Simulation summary

BiInSe3, neutral missing selenium atom (next to 3 Bi and 3 In) in a sheet, 35-atom simulation cell, with respect to the elemental phases by r²SCAN (remark: doubtful: it includes the strain energy of another functional's geometry) -> formation energy E_f 1.89 eV